Calculated properties

At the HSE06 on r²SCAN geometries level, an O atom (bonded to 2 In and 2 Zn; 3.35 Å from the defect) at an O vacancy holding one H (charge -1; as H on metal; the missing O was bonded to 2 In and 2 Zn; nearest metals In at 1.7 Å, In at 2.0 Å, Zn at 2.3 Å, Zn at 2.9 Å and Ga at 3.6 Å) in amorphous indium gallium zinc oxide with an atomic ratio of In:Ga:Zn = 5:1:3 (remark: such values missed their lab check; a learned potential made the glass; it may ionize in a larger cell; metals trap two of the electrons, and in HSE06 such forms are almost never as stable as charge +1) shows a ¹⁷O QCC (C_Q) of -1.04 MHz. According to HSE06 on r²SCAN geometries, an O atom (neighbours Ga at 1.83 Å (which has 4 O), In at 2.12 Å (5 O), In at 2.17 Å (5 O); 2.51 Å from the defect) at an O vacancy holding one H (charge +1; as H on metal; the missing O was bonded to 2 In and 1 Ga; nearest metals Ga at 1.7 Å, In at 2.1 Å, In at 2.3 Å, Ga at 3.4 Å and Ga at 3.5 Å) in amorphous In-Ga-O with In:Ga = 1:2 (remark: such values missed their lab check; a learned potential made the glass) has a ¹⁷O QCC (C_Q) of 6.52 MHz and an electric field gradient asymmetry parameter of 0.21. According to LAK on r²SCAN geometries, an O atom (of a hydroxyl; neighbours Ga at 1.86 Å (which has 5 O), In at 2.24 Å (6 O); H at 0.996 Å; 1.0 Å from the defect) at interstitial H (charge +1; as a hydroxyl; nearest metals Ga at 2.4 Å, In at 2.6 Å, In at 2.8 Å, In at 2.9 Å and Zn at 3.2 Å) in amorphous In-Ga-Zn oxide (In:Ga:Zn = 10:1:1) (remark: such values missed their lab check; a learned potential made the glass; includes a lasting rearrangement of the glass) has a ¹⁷O QCC (C_Q) of -5.03 MHz and an electric field gradient asymmetry parameter of 0.84. According to LAK on r²SCAN geometries, an O atom (bonded to 2 Ga and 1 Zn; 2.98 Å from the defect) at an O vacancy with one H 2.8 Å away (charge -1; as H on metal; the missing O was bonded to 2 Ga and 2 Zn; the metals nearest to the vacant site are Ga at 1.5 Å, Ga at 1.6 Å, Zn at 2.5 Å, Zn at 2.8 Å and Ga at 3.6 Å) in amorphous InGaZnO4 of low density (5.24 g/cm³) (remark: such values missed their lab check; a learned potential made the glass; metals trap two of the electrons, and in HSE06 such forms are almost never as stable as charge +1) has a ¹⁷O QCC (C_Q) of 5.03 MHz. At the HSE06 on r²SCAN geometries level, an O atom (neighbours In at 2.09 Å (which has 6 O), In at 2.10 Å (5 O), In at 2.22 Å (5 O); 2.62 Å from the defect) at an O vacancy holding one H (charge -1; as H on metal; the missing O was bonded to 3 In and 1 Zn; nearest metals In at 2.0 Å, In at 2.0 Å, Zn at 2.3 Å, In at 2.7 Å and Zn at 3.2 Å) in amorphous indium gallium zinc oxide with an atomic ratio of In:Ga:Zn = 4:2:3 (remark: such values missed their lab check; a learned potential made the glass; it may ionize in a larger cell; metals trap two of the electrons, and in HSE06 such forms are almost never as stable as charge +1; the sign means little, as η is near 1) shows a ¹⁷O QCC (C_Q) of -3.94 MHz and an electric field gradient asymmetry parameter of 0.98. According to HSE06 on r²SCAN geometries, an O atom (bonded to 4 Ga; 3.01 Å from the defect) at an O vacancy (charge 0; the missing O was bonded to 3 Ga; nearest metals Ga at 1.6 Å, Ga at 1.7 Å, Ga at 2.1 Å, Zn at 2.8 Å and Ga at 3.0 Å) in amorphous Ga-Zn oxide (Ga:Zn = 5:1) (remark: such values missed their lab check; a learned potential made the glass) has a ¹⁷O QCC (C_Q) of -1.99 MHz. According to r²SCAN, an O atom (bonded to 3 In; 3.24 Å from the defect) at interstitial H (charge +1; as a hydroxyl; nearest metals In at 2.3 Å, In at 2.5 Å, In at 2.6 Å, Zn at 2.7 Å and In at 2.8 Å) in amorphous indium gallium zinc oxide with an atomic ratio of In:Ga:Zn = 3:2:1 (remark: such values missed their lab check; a learned potential made the glass) has a ¹⁷O QCC (C_Q) of 5.17 MHz and an electric field gradient asymmetry parameter of 0.49. At the LAK on r²SCAN geometries level, an O atom (bonded to 1 In and 3 Zn; 2.99 Å from the defect) at an O vacancy holding one H (charge -1; as H on metal; the missing O was bonded to 2 In and 2 Zn; nearest metals Zn at 2.1 Å, In at 2.2 Å, In at 2.3 Å, Zn at 2.8 Å and Zn at 3.0 Å) in amorphous In-Zn-O with In:Zn = 1:3 (remark: such values missed their lab check; a learned potential made the glass; it may ionize in a larger cell; metals trap two of the electrons, and in HSE06 such forms are almost never as stable as charge +1) shows a ¹⁷O QCC (C_Q) of -2.03 MHz.